With PBEsol, we obtain for the (0001) face of hcp Mg (P63/mmc) (t_film = 10.3 Å) a mean nearest-neighbour (NN) spacing of 3.172 Å, a distance between the top and bottom atomic planes of the slab of 7.833 Å and a minimum interatomic distance of 3.169 Å.
With PBE, we obtain for the (010) surface of HfZrO4 (P21/m) (7.2 Å film) a mean nearest-neighbour (NN) spacing of 2.021 Å, a distance between the top and bottom atomic planes of the slab of 5.693 Å and a minimum interatomic distance of 2.004 Å.
Calculations on the (010) face of HfZrN (Cmmm) (t_film = 3.8 Å) with PBE yield a mean nearest-neighbour (NN) spacing of 2.200 Å, a distance between the top and bottom atomic planes of the slab of 2.871 Å and a minimum interatomic distance of 2.179 Å.
With r2SCAN, we obtain for the (001) face of Ti3CN2 (I4/mmm) (t_film = 19.1 Å) a mean nearest-neighbour (NN) spacing of 2.102 Å, a distance between the top and bottom atomic planes of the slab of 17.22 Å and a minimum interatomic distance of 2.015 Å.